Computed values

formula; symmetry; system; functional; remark; result
gallium monoarsenide; F-43m, #216; Cu on Ga's site at the perfect screw dislocation, Burgers vector 1/2⟨110⟩, line along ⟨110⟩, core structure: glide set, reconstructed with a double period, one defect per 16.0 Å of line; HSE06 on r²SCAN geometries; the same calculation in r2SCAN missed its lab check in Si; "dislocation binding energy for a Fermi level 0.17 eV above the valence band maximum, positive if attractive 1.48 eV; dislocation binding energy for a Fermi level 1.16 eV above the valence band maximum, positive if attractive 0.46 eV"
carborundum; P6_3mc, #186; C on Si's site at the C core of the basal 30° Shockley partial, 4H polytype, Burgers vector 1/3⟨1-100⟩, line along ⟨11-20⟩, glide plane (0001), core structure: glide set, with its core atoms paired along the line, one defect per 12.3 Å of line; HSE06 on r²SCAN geometries; the same calculation in r2SCAN missed its lab check in Si; segregation energy to the dislocation for charge state 0, sign chosen so that positive means attraction 0.64 eV
aluminium nitride; P6_3mc, #186; Ca on Al's site at the threading mixed (a+c) dislocation, 1/3⟨11-23⟩(1-100) slip system, dislocation line along [0001], lowest-energy core configuration found, 1 defect per 10.0 Å of dislocation length; HSE06 on r²SCAN geometries; "the same calculation in r2SCAN missed its lab check in Si; may not be converged with the cell's size"; "segregation energy to the dislocation for charge state -1, sign chosen so that positive means attraction 2.90 eV; segregation energy to the dislocation for charge state +1, sign chosen so that positive means attraction 5.01 eV; segregation energy to the dislocation for charge state 0, sign chosen so that positive means attraction 3.75 eV"
Si; Fd-3m; interstitial Na at the 30° Shockley partial, Burgers vector 1/6⟨112⟩, line along ⟨110⟩, glide plane (111), core structure: glide set, with its core atoms paired along the line, one defect per 15.4 Å of line; HSE06 on r²SCAN geometries; the same calculation in r2SCAN missed its lab check; "dislocation binding energy for a Fermi level 0.16 eV above the valence band maximum, positive if attractive 1.74 eV; dislocation binding energy for a Fermi level 1.11 eV above the valence band maximum, positive if attractive 1.74 eV"
InP; F-43m; interstitial Be at the In core of the 90° Shockley partial, Burgers vector 1/6⟨112⟩, line along ⟨110⟩, glide plane (111), core structure: glide set, with the double-period reconstruction, one defect per 16.7 Å of line; r2SCAN; "this method missed its lab check in Si; the clean core has a lower form, which was corrected for; the core shifts or is rebuilt, so it depends on the defects' spacing; includes the potential of a charged line, which depends on the cell"; segregation energy to the dislocation for charge state +2, sign chosen so that positive means attraction 1.50 eV
Ge; Fd-3m; interstitial N at the 90° Shockley partial, Burgers vector 1/6⟨112⟩, line along ⟨110⟩, glide plane (111), core structure: glide set, with the double-period reconstruction, one defect per 16.1 Å of line; r2SCAN; "this method missed its lab check in Si; the core shifts or is rebuilt, so it depends on the defects' spacing"; "dislocation binding energy for a Fermi level 0.02 eV above the valence band maximum, positive if attractive 1.73 eV; dislocation binding energy for a Fermi level 0.24 eV above the valence band maximum, positive if attractive 1.90 eV"